* LaCo2P4 (I4/mmm): DFT (PBEsol) shear modulus 65 GPa, Young's modulus 170 GPa
* titanium dioxide-II: r²SCAN+U shear modulus 98 GPa, Young's modulus 258 GPa [experiment: TiO2 (rutile, P42/mnm): shear modulus = 111 GPa, Young's modulus = 283 GPa (ceramic)]
* Ba4Zn4Ge19 (R3): r2SCAN meta-GGA shear modulus 40 GPa, Young's modulus 99 GPa [experiment: Ba4Zn4Ge19 (Pm-3n): Young's modulus = 100 GPa (298 K, resonant ultrasound spectroscopy)]
* tungsten technetium sulfide (W18TcS35) (P3m1, trigonal): r²SCAN+rVV10 shear modulus 42 GPa, Young's modulus 103 GPa
* ordered TaGa2.5Al0.5 (P2_1, monoclinic): r²SCAN+rVV10 shear modulus 103 GPa, Young's modulus 251 GPa
* MgAl2O4 (P3m1): r2SCAN meta-GGA shear modulus 105 GPa, Young's modulus 267 GPa [experiment: MgAl2O4 (Fd-3m): Young's modulus = 238 GPa (ceramic); MgAl2O4 (cubic, Fd-3m): shear modulus = 108.5 GPa]
* LiCa7Fe8Te8O48 (P1, triclinic): r²SCAN+U shear modulus 43 GPa, Young's modulus 112 GPa
* magnesium tantalum nitride (Mg17Ta8N24) (C2/m, monoclinic): DFT (PBEsol) shear modulus 90 GPa, Young's modulus 231 GPa
* Al3GeTe2 (P3m1, trigonal): r2SCAN meta-GGA shear modulus 12 GPa, Young's modulus 31 GPa
* barium bismuth oxide (BaBi2O4) (P1, triclinic): r2SCAN meta-GGA shear modulus 15 GPa, Young's modulus 40 GPa
* ordered Hf1.5Zr0.5Si (P-62m, hexagonal): r2SCAN meta-GGA shear modulus 89 GPa, Young's modulus 222 GPa
* Li2TeO4 (C2/c): r²SCAN+rVV10 shear modulus 47 GPa, Young's modulus 117 GPa